DFT (LDA) run on ordered Ge0.5Si0.5O2 (C2, No. 5) finished: electron effective mass m* = 0.58 m_0